Computed values

Formula	Symmetry	Method	Remark	Result
Ca2Pb	Pnma	r²SCAN shifted to the HSE06 gap	-	theoretical absorption onset relative to the band gap 0.74 eV; direct optical absorption onset E_onset at 10 μm⁻¹ 1.42 eV; absorption coefficient at 589 nm from direct transitions 78 per μm; ideal solar conversion efficiency of a 0.5 micron thick PV cell without phonon-assisted absorption 5.5 %
TcSrO3	Imma, #74	r²SCAN shifted to the HSE06 gap	-	theoretical absorption onset relative to the band gap 0.32 eV; direct optical absorption onset E_onset at 10 μm⁻¹ 3.25 eV; absorption coefficient at 589 nm from direct transitions 0.00 per μm; ideal solar conversion efficiency of a 0.5 micron thick PV cell without phonon-assisted absorption 5.1 %
Cu2Ba5S6	Pbam, #55	r²SCAN+rVV10 shifted to the HSE06 gap	-	theoretical absorption onset relative to the band gap 0.40 eV; direct optical absorption onset E_onset at 10 μm⁻¹ 3.47 eV; absorption coefficient at 589 nm from direct transitions 0.16 per μm; ideal solar conversion efficiency of a 0.5 micron thick PV cell without phonon-assisted absorption 12.6 %
RbLiZnPo2	I-4m2	r²SCAN shifted to the HSE06 gap+SOC	-	theoretical absorption onset relative to the band gap 0.08 eV; direct optical absorption onset E_onset at 10 μm⁻¹ 2.00 eV; absorption coefficient at 589 nm from direct transitions 14 per μm; ideal solar conversion efficiency of a 0.5 micron thick PV cell without phonon-assisted absorption 23.0 %
ErCsGeTe3	P2_1/m, #11	r²SCAN+rVV10 shifted to the HSE06 gap	4f levels left out	theoretical absorption onset relative to the band gap 0.25 eV; direct optical absorption onset E_onset at 10 μm⁻¹ 1.84 eV; absorption coefficient at 589 nm from direct transitions 15 per μm; ideal solar conversion efficiency of a 0.5 micron thick PV cell without phonon-assisted absorption 24.1 %
FeGeOTe	Pbcm, #57	r²SCAN+rVV10 shifted to the HSE06 gap	-	theoretical absorption onset relative to the band gap 0.06 eV; direct optical absorption onset E_onset at 10 μm⁻¹ 1.24 eV; ideal solar conversion efficiency of a 0.5 micron thick PV cell without phonon-assisted absorption 26.1 %
Bi2TlAu2Rb3	Pm, #6	r²SCAN shifted to the HSE06 gap+SOC	-	theoretical absorption onset relative to the band gap 0.81 eV; direct optical absorption onset E_onset at 10 μm⁻¹ 1.06 eV; absorption coefficient at 589 nm from direct transitions 37 per μm; ideal solar conversion efficiency of a 0.5 micron thick PV cell without phonon-assisted absorption 0.1 %
MoMgAc2O6	P-1, #2	r²SCAN+U shifted to the HSE06 gap	-	theoretical absorption onset relative to the band gap 1.88 eV; direct optical absorption onset E_onset at 10 μm⁻¹ 3.75 eV; absorption coefficient at 589 nm from direct transitions 0.72 per μm; ideal solar conversion efficiency of a 0.5 micron thick PV cell without phonon-assisted absorption 7.3 %
Cs3RbPo2	P-4m2	r²SCAN shifted to the HSE06 gap+SOC	-	theoretical absorption onset relative to the band gap 0.42 eV; direct optical absorption onset E_onset at 10 μm⁻¹ 2.74 eV; absorption coefficient at 589 nm from direct transitions 2.4 per μm; ideal solar conversion efficiency of a 0.5 micron thick PV cell without phonon-assisted absorption 17.2 %
In2CuPS2	I-4m2, #119	r²SCAN shifted to the HSE06 gap	-	theoretical absorption onset relative to the band gap 0.03 eV; direct optical absorption onset E_onset at 10 μm⁻¹ 2.28 eV; absorption coefficient at 589 nm from direct transitions 6.5 per μm; ideal solar conversion efficiency of a 0.5 micron thick PV cell without phonon-assisted absorption 30.2 %
UDyPb2S6	R3, #146	r²SCAN+rVV10 shifted to the HSE06 gap	4f levels left out	theoretical absorption onset relative to the band gap 0.30 eV; direct optical absorption onset E_onset at 10 μm⁻¹ 2.67 eV; absorption coefficient at 589 nm from direct transitions 0.00 per μm; ideal solar conversion efficiency of a 0.5 micron thick PV cell without phonon-assisted absorption 11.6 %
GdAgSeS	P21	r²SCAN shifted to the HSE06 gap	-	theoretical absorption onset relative to the band gap 0.52 eV; direct optical absorption onset E_onset at 10 μm⁻¹ 2.88 eV; absorption coefficient at 589 nm from direct transitions 0.054 per μm; ideal solar conversion efficiency of a 0.5 micron thick PV cell without phonon-assisted absorption 10.7 %
ZnNiFeO9P2	Pnma, #62	r²SCAN+U shifted to the HSE06 gap	-	theoretical absorption onset relative to the band gap 0.00 eV; direct optical absorption onset E_onset at 10 μm⁻¹ 1.07 eV; absorption coefficient at 589 nm from direct transitions 8.7 per μm; ideal solar conversion efficiency of a 0.5 micron thick PV cell without phonon-assisted absorption 32.0 %
GaHPo	Cm	r²SCAN+rVV10 shifted to the HSE06 gap	-	theoretical absorption onset relative to the band gap 0.10 eV; direct optical absorption onset E_onset at 10 μm⁻¹ 2.63 eV; absorption coefficient at 589 nm from direct transitions 6.9 per μm; ideal solar conversion efficiency of a 0.5 micron thick PV cell without phonon-assisted absorption 26.9 %
MgMnFeO4	P4122	r²SCAN+U shifted to the HSE06 gap	-	theoretical absorption onset relative to the band gap 0.20 eV; direct optical absorption onset E_onset at 10 μm⁻¹ 3.45 eV; absorption coefficient at 589 nm from direct transitions 0.00 per μm; ideal solar conversion efficiency of a 0.5 micron thick PV cell without phonon-assisted absorption 13.9 %
BeRb4As2	R-3m, #166	r²SCAN+rVV10 shifted to the HSE06 gap	-	theoretical absorption onset relative to the band gap 0.89 eV; direct optical absorption onset E_onset at 10 μm⁻¹ 2.66 eV; absorption coefficient at 589 nm from direct transitions 0.43 per μm; ideal solar conversion efficiency of a 0.5 micron thick PV cell without phonon-assisted absorption 12.2 %
AuTbSrTe3	Cmcm, #63	r²SCAN+rVV10 shifted to the HSE06 gap	4f levels left out	theoretical absorption onset relative to the band gap 0.37 eV; direct optical absorption onset E_onset at 10 μm⁻¹ 2.62 eV; absorption coefficient at 589 nm from direct transitions 5.0 per μm; ideal solar conversion efficiency of a 0.5 micron thick PV cell without phonon-assisted absorption 21.5 %
RuK4O4	I4/m, #87	r²SCAN shifted to the HSE06 gap	-	theoretical absorption onset relative to the band gap 0.01 eV; direct optical absorption onset E_onset at 10 μm⁻¹ 3.19 eV; absorption coefficient at 589 nm from direct transitions 0.00 per μm; ideal solar conversion efficiency of a 0.5 micron thick PV cell without phonon-assisted absorption 5.8 %
PuPbSr2O6	P2_1/c, #14	r²SCAN shifted to the HSE06 gap	-	theoretical absorption onset relative to the band gap 0.14 eV; direct optical absorption onset E_onset at 10 μm⁻¹ 2.58 eV; absorption coefficient at 589 nm from direct transitions 0.79 per μm; ideal solar conversion efficiency of a 0.5 micron thick PV cell without phonon-assisted absorption 18.4 %
GaRbPH	P3m1, #156	r²SCAN shifted to the HSE06 gap	-	theoretical absorption onset relative to the band gap 0.05 eV; direct optical absorption onset E_onset at 10 μm⁻¹ 2.99 eV; absorption coefficient at 589 nm from direct transitions 0.00 per μm; ideal solar conversion efficiency of a 0.5 micron thick PV cell without phonon-assisted absorption 10.4 %
W3O8	P2/c, #13	r²SCAN+U shifted to the HSE06 gap	-	theoretical absorption onset relative to the band gap 0.08 eV; direct optical absorption onset E_onset at 10 μm⁻¹ 1.97 eV; absorption coefficient at 589 nm from direct transitions 12 per μm; ideal solar conversion efficiency of a 0.5 micron thick PV cell without phonon-assisted absorption 28.5 %
AuBaH2	P2_1/c, #14	r²SCAN shifted to the HSE06 gap	-	theoretical absorption onset relative to the band gap 0.58 eV; direct optical absorption onset E_onset at 10 μm⁻¹ 2.74 eV; absorption coefficient at 589 nm from direct transitions 0.00 per μm; ideal solar conversion efficiency of a 0.5 micron thick PV cell without phonon-assisted absorption 11.8 %
ordered ZrIrSb0.5As0.5	Pm, #6	r²SCAN shifted to the HSE06 gap	-	theoretical absorption onset relative to the band gap 0.06 eV; direct optical absorption onset E_onset at 10 μm⁻¹ 2.40 eV; absorption coefficient at 589 nm from direct transitions 6.8 per μm; ideal solar conversion efficiency of a 0.5 micron thick PV cell without phonon-assisted absorption 29.9 %
Bi3AsTe6	R3m, #160	r²SCAN+rVV10 shifted to the HSE06 gap	-	theoretical absorption onset relative to the band gap 0.16 eV; direct optical absorption onset E_onset at 10 μm⁻¹ 1.21 eV; absorption coefficient at 589 nm from direct transitions 110 per μm; ideal solar conversion efficiency of a 0.5 micron thick PV cell without phonon-assisted absorption 18.9 %
Hg2F5	P-1, #2	r²SCAN shifted to the HSE06 gap	-	theoretical absorption onset relative to the band gap 0.03 eV; direct optical absorption onset E_onset at 10 μm⁻¹ 1.79 eV; absorption coefficient at 589 nm from direct transitions 2.9 per μm; ideal solar conversion efficiency of a 0.5 micron thick PV cell without phonon-assisted absorption 28.8 %
PuCsH2Cl8	P-1, #2	r²SCAN+rVV10 shifted to the HSE06 gap	-	theoretical absorption onset relative to the band gap 0.36 eV; direct optical absorption onset E_onset at 10 μm⁻¹ 2.89 eV; absorption coefficient at 589 nm from direct transitions 0.00 per μm; ideal solar conversion efficiency of a 0.5 micron thick PV cell without phonon-assisted absorption 8.3 %
ScAgSrTe3	C2/m, #12	r²SCAN+rVV10 shifted to the HSE06 gap	-	theoretical absorption onset relative to the band gap 0.70 eV; direct optical absorption onset E_onset at 10 μm⁻¹ 2.14 eV; absorption coefficient at 589 nm from direct transitions 9.0 per μm; ideal solar conversion efficiency of a 0.5 micron thick PV cell without phonon-assisted absorption 15.5 %
HfBa2OS3	Immm, #71	r²SCAN shifted to the HSE06 gap	-	theoretical absorption onset relative to the band gap 0.21 eV; direct optical absorption onset E_onset at 10 μm⁻¹ 3.71 eV; absorption coefficient at 589 nm from direct transitions 0.00 per μm; ideal solar conversion efficiency of a 0.5 micron thick PV cell without phonon-assisted absorption 5.9 %
4H-SnS2	-	r²SCAN+rVV10 shifted to the HSE06 gap	-	theoretical absorption onset relative to the band gap 0.58 eV; direct optical absorption onset E_onset at 10 μm⁻¹ 3.10 eV; absorption coefficient at 589 nm from direct transitions 0.00 per μm; ideal solar conversion efficiency of a 0.5 micron thick PV cell without phonon-assisted absorption 7.5 %
Ba5As2OS	Cmc2_1, #36	r²SCAN+rVV10 shifted to the HSE06 gap	-	theoretical absorption onset relative to the band gap 0.04 eV; direct optical absorption onset E_onset at 10 μm⁻¹ 2.36 eV; absorption coefficient at 589 nm from direct transitions 4.8 per μm; ideal solar conversion efficiency of a 0.5 micron thick PV cell without phonon-assisted absorption 30.4 %
NaCu2O2	Pnma	r²SCAN shifted to the HSE06 gap	-	theoretical absorption onset relative to the band gap 0.17 eV; direct optical absorption onset E_onset at 10 μm⁻¹ 3.05 eV; absorption coefficient at 589 nm from direct transitions 0.00 per μm; ideal solar conversion efficiency of a 0.5 micron thick PV cell without phonon-assisted absorption 7.0 %
WCr2MnO8	Cmmm, #65	r²SCAN+U shifted to the HSE06 gap	-	theoretical absorption onset relative to the band gap 0.32 eV; direct optical absorption onset E_onset at 10 μm⁻¹ 2.48 eV; absorption coefficient at 589 nm from direct transitions 5.9 per μm; ideal solar conversion efficiency of a 0.5 micron thick PV cell without phonon-assisted absorption 19.5 %